Calculated properties

RPBE ΔSCF on r²SCAN+rVV10 geometries run on clean NiAl(110), surface Ni atom (bonded to 6 Al and 4 Ni, and to C of the adsorbate; 0.1 Å below the adsorbate-free surface's top heavy atom) beside intact adsorbed HCOOH, adsorbate coverage of 1.08 per nm² (remark: its lab check passed, but had no case like this) finished: Ni 2p3/2 core-electron binding energy (CEBE) from E_F on a scale anchored to one measured line = 853.08 eV, E_B(Ni 2p3/2) − E_B(substrate Ni 2p3/2) = 0.21 eV
r2SCAN run on amorphous phase of InGaZnO₄ (270 K/ps quench), O atom (bonded to 1 In and 3 Zn; 3.17 Å from the defect) at an O vacancy holding one H (charge +1; as H on metal; the missing O was bonded to 2 In and 1 Ga; nearest metals Ga at 1.9 Å, In at 2.3 Å, In at 2.6 Å, Zn at 2.8 Å and In at 3.1 Å) (remark: such values missed their lab check; a learned potential made the glass; the sign means little, as η is near 1) finished: electric quadrupole coupling constant C_Q of the O-17 nucleus = -2.51 MHz, η_Q = 0.90
r²SCAN+rVV10 run on hydroxylated α-cristobalite SiO₂(101) with 4.9 single silanols per nm², reaction Hf-O-H* + Sn(NMe2)4 → Hf-O-Sn(NMe2)3* + HNMe2 (next cycle's ligand exchange; following O-H* + HfCl4 → O-HfCl3* + HCl and then O-HfCl3* + H2O → O-HfCl2(OH)* + HCl and then O-HfCl2(OH)* + H2O → O-HfCl(OH)2* + HCl and then O-HfCl(OH)2* + H2O → O-Hf(OH)3* + HCl; the grafted Hf is bonded to one O and one OH of the surface), 1.63 nm² supercell finished: R(H-N) in the transition-state geometry, new bond = 1.29 Å, R(Sn-O) in the transition-state geometry, new bond = 3.31 Å, R(O-H) in the transition-state geometry, bond broken = 1.20 Å, R(Sn-N) in the transition-state geometry, bond broken = 2.14 Å, lower bound on ν‡ (imaginary mode, absolute value) = 547 cm-1
r2SCAN run on monoclinic ZrO2 (P21/c), Cl migration by the vacancy mechanism, path: the lowest for long-range travel within one plane, on O's site, paired with a vacancy of O, charge +1 (remark: not checked against measurements) finished: migration energy barrier = 2.45 eV
r2SCAN run on amorphous oxide with a metal composition of In:Ga:Zn = 1:3:2, 24 Zn atoms, non-defective cell, melt-quench realization 7 (remark: not checked against measurements; a learned potential made the glass) finished: Zn 1s XPS binding energy shift from the all-Zn average (initial-state approximation, mean of the 21 sites coordinated to 4 O) = 0.01 eV, Zn 1s XPS binding energy shift from the all-Zn average (initial-state approximation, mean of the 3 sites coordinated to 5 O) = -0.09 eV
rev-vdW-DF2 run on atomic Si adsorbed on Si-terminated tetragonal WSi2(112) finished: shortest Si_ads–Si_surf distance = 2.51 Å, shortest interfacial Si–W bond, adsorbate Si to surface W = 2.93 Å
r2SCAN run on zinc-blende GaP (F-43m), O on P's site next to a vacancy of Ga, in its lowest form at each charge (remark: not checked against measurements) finished: relaxation volume of the defect with charge -1, electron chemical potential at the VBM = -23.2 Å^3, defect relaxation volume in charge state -1 at E_F = E_CBM = -20.1 Å^3, lower bound over defect orientations of the formation energy change per unit tensile biaxial strain in the (001) plane, charge -1, Fermi level at VBM = 113 meV/%, maximum dE_f/dε over defect orientations for biaxial tensile strain in the (001) plane, q = -1, E_F at the VBM = 163 meV/%, strain derivative of the defect formation energy for uniaxial stress along [110] (tensile strain positive), charge state -1, E_F at the VBM, minimum over defect orientations = 30 meV/%, max. dE_f/dε over orientations (uniaxial stress ∥ [110], tensile ε > 0, q = -1, E_F = E_VBM) = 130 meV/%
rev-vdW-DF2 run on Ti(NH2)CpCl3 adsorbed on N/Ti-terminated TiN(100) finished: net Bader charge of the adsorbate = -1.18 e, work-function difference between the surface with and without the adsorbate, one adsorbate per 1.34 nm² = 0.38 eV, top harmonic vibrational frequency of the adsorbed species = 3410 cm-1
G₀W₀@r²SCAN + r²SCAN relaxation energies run on HfO₂ (Pca2₁), Bi at the Hf position (BiHf) (remark: spin-orbit coupling matters here, and is left out; the host's gap may be too narrow; not converged with the cell's size; not checked against measurements) finished: ε(+/-) − E_v = 1.91 eV
HSE06 run on 4H-SiC, Cu at the Si position (CuSi), 4H polytype, charge -2, spin 1/2, on the hexagonal site of Si, about Cs symmetry, nucleus: C with 4 Si at 1.88 to 1.90 Å, 4.76 Å from the atom with the most spin, mean of 4 alike finished: principal ¹³C hyperfine coupling constant of smallest magnitude = 2.15 MHz, ¹³C hyperfine tensor eigenvalue with the second-largest absolute value = 2.30 MHz, A(¹³C) principal value (largest in magnitude) = 4.82 MHz, core-polarization contribution to the ¹³C isotropic hyperfine coupling constant = -0.73 MHz
ωB97M-V/SMD//B3LYP-D4 run on H₂O₂ + SiH₂(OH)(SiH₂F) → H₂O + SiH₂(OH)(OSiH₂F) (in water), 1 mol dm⁻³ in pure water, undissociated forms, no explicit solvent (remark: checked against only a few measurements) finished: ΔG at 25 °C = -570.6 kJ mol⁻¹, electronic energy change of the reaction = -589.7 kJ mol⁻¹
RPBE at r²SCAN's lattice run on bixbyite In₂O₃ (Ia3̄), H-O pair (Hᵢ–Oᵢ), charge +1, C1 symmetry, local vibrational mode: the highest of 4, mainly a stretch of O-H (remark: rough, as the stretch pulls hard on its neighbours) finished: harmonic vibrational frequency (80-site supercell, single k-point) = 2416 cm-1
optB88-vdW//rev-vdW-DF2 run on the reaction CHCHC* → CHC* + CH* on Si-terminated Mo3Si(110) (remark: not checked against measurements) finished: energy change of the surface reaction, each species adsorbed on its own = 0.99 eV
r2SCAN run on melt-quenched TiN film of about 10 Å thickness between two fcc Al(111) crystals, minimum energy among 3 small samples, stack listed from the bottom, parallel close-packed rows, electrodes aligned with each other (remark: this method missed its lab check; a learned potential made the glass; the film has reacted with the leads) finished: rigid-separation work at the weakest cleavage plane = 1.64 J m-2, relaxed W_sep at the weakest rigid cut = 1.61 J m-2, rigid work of separation between the lower Al and the TiN = 7.30 J m-2, unrelaxed W_ad, TiN/upper Al = 4.73 J m-2
a mean-field microkinetic model on RPBE//rev-vdW-DF2 (worse than guessing on published processes) run on thermal atomic layer deposition of NiSi on Ni/Si-terminated NiSi(111) using Ni(Me-amd)2 followed by SiH₂Cl₂, doses: 10 Pa for 2 s then 100 Pa for 10 s, with 5 s purges, Me-amd: N,N'-dimethylacetamidinate (remark: this model missed its lab check; growth from the precursor alone may be false; the precursor already loosens a ligand as it lands; the model has no sink for the precursor's carbon, so any that stays limits growth; no growth of NiSi, with solid C favoured; that may be false, as this functional puts deposition too far uphill; not yet steady) finished: net Ni GPC at 100 °C = 0.00 atoms/nm², net Si GPC at 100 °C = 0.00 atoms/nm², net Ni GPC at 200 °C = 0.028 atoms/nm², net Si GPC at 200 °C = 0.00 atoms/nm²
r²SCAN+rVV10 run on wurtzite GaN with 4.17% Sr and 4.17% Hf on the cation sublattice, zero pressure, one Ga₄₄Sr₂Hf₂N₄₈ SQS, single-domain state (remark: not checked against measurements) finished: elastic stiffness constant C11 = 322 GPa, elastic stiffness constant C12 = 135 GPa, elastic stiffness constant C13 = 106 GPa, elastic stiffness constant C33 = 339 GPa, elastic stiffness constant C44 = 85 GPa
r2SCAN run on Cr solute at the Σ7(213̄0)[0001] STGB in hcp Ru, on the Ru site under the strongest compression, 1 solute/0.61 nm² (remark: this method missed its lab check) finished: solute segregation energy, referenced to a substitutional site in bulk Ru (negative values favour segregation) = -0.42 eV
HSE06 on r²SCAN+rVV10 geometries run on Y,Ti-codoped polar orthorhombic (Pca2_1) ZrO₂ with Y on 6.25% and Ti on 3.12% of the cation sites and compensating vacancies on 1.56% of the O sites, zero external stress, single Zr₂₉Y₂TiO₆₃ SQS cell, concerted ferroelectric switching via tetragonal geometry (remark: not checked against measurements) finished: polarisation switching barrier = 22.0 meV per formula unit
rev-vdW-DF2 run on Ga_Cu in Cu(100) (site depth 3.6 Å) (remark: this method missed its lab check on pure metals) finished: ΔE for host + GaH₃(g) → host with Ga in place of one Cu + 3/2 H₂(g) + Cu(s) = -1.86 eV, segregation energy E_seg with respect to the same type of site at a depth of 5.4 Å (negative if this site is favoured) = 0.01 eV
ωB97M-V//r²SCAN+rVV10 run on Si(100)-(2×1) with H-Si-Si-H surface dimers, reaction Si-H* + GaMe3 → Si-GaMe2* + CH4 (ligand exchange on a hydrogen-ended surface), 1.18 nm² supercell (remark: not checked against measurements) finished: reactant adsorption energy (negative if bound) = -0.48 eV, E(separated products) − E(separated reactants) = -0.88 eV, ΔE_rxn from the separated reactants to the adsorbed products, prior to desorption = -1.08 eV, energy cost of desorbing the gaseous product from the surface = 0.20 eV
r²SCAN on r²SCAN+rVV10 geometries run on am-Al₂O₃ with a surface F concentration of 7.2 at./nm², O atom (bonded to H and C; donating an H bond to F) of intact adsorbed HCOOH, adsorbate coverage of 0.90 per nm² (remark: one small patch, and a learned potential made the glass; the surface is metastable, as it has a lower form) finished: ground-state partial charge on O from Bader analysis = -1.23 e
r²SCAN molecular dynamics run on Ge (Fd3̄m), knocked-on germanium atom, primary knock-on atom with 4 bonds to Ge, given 13.1 eV of kinetic energy along [-1 -0.48 0.9], 16° from head-on with a bonded neighbor, aimed 0.7 Å wide of the Ge atom 2.4 Å ahead, one 144-atom simulation at 0 K finished: displacement of the primary knock-on atom from its lattice site at 59.84 fs = 1.33 Å, displacement of the primary knock-on atom from its lattice site at 91.49 fs = 1.56 Å, displacement of the primary knock-on atom from its lattice site at 134.33 fs = 1.81 Å, displacement of the primary knock-on atom from its lattice site at 201.83 fs = 1.63 Å, displacement of the primary knock-on atom from its lattice site at 301.31 fs = 0.17 Å, displacement of the primary knock-on atom from its lattice site at 443.45 fs = 0.73 Å
harmonic transition-state theory on r²SCAN+rVV10//rev-vdW-DF2 run on reaction AlH(CH3)2* → Al(CH3)2* + H* on Al-terminated θ-CuAl2(001) precovered with 2.2 acac per nm², 1.83 nm² cell, acac: acetylacetonate (remark: the same calculation in rev-vdW-DF2 missed its lab check on clean surfaces' barriers; the layer has a lower arrangement that the search missed; the surface itself rearranges; counts from the reactant's rearranged layer) finished: log10 of the reactive sticking coefficient at 300 °C, neglecting site blocking by the layer = 0.0
r²SCAN-D4//ωB97X-D3(BJ) run on gas-phase ion-pair formation e⁻ + Ir(acac)(C2H4) → Ir(C2H4)⁺ + acac⁻ + e⁻, acac: acetylacetonato (remark: not checked against measurements) finished: E_th (thermochemical, 0 K) = 8.67 eV